1. Pd adatom on Co(0001): RPBE nearest-neighbour distance to Co at the saddle point for the most facile hop 2.45 Å, perpendicular height at the transition state for the most favourable hop, referenced to the clean surface's highest atom 2.02 Å, atoms-in-molecules (AIM) charge at the saddle point of the minimum-barrier hop -0.23 e, absolute Hirshfeld spin moment of the adatom at the saddle point of the easiest hop 0.28 μ_B